DFT results

crystal; symmetry; case; functional; remark; result
PbMoF6; R-3m; -; DFT-r2SCAN; -; "electronic DOS in a window of about ±0.2 eV centered on the Fermi energy 0.918 states/eV per atom; near-EF spin polarization 100 %; highest spin magnetic moment among all atomic sites 1.747 Bohr magnetons"
PtAl4Ga; P4/mmm; -; DFT-HSE06; -; computed bandgap energy 0.00 eV
Fe7InN2; P4/mmm; -; DFT-r2SCAN; doubtful; electronic DOS in a window of about ±0.2 eV centered on the Fermi energy 0.701 states/eV per atom
Pt2Ni9Ge; I4/mmm; I4/mmm order with 67% unlike pairs; DFT-PBEsol; -; ΔHf -0.14 eV per atom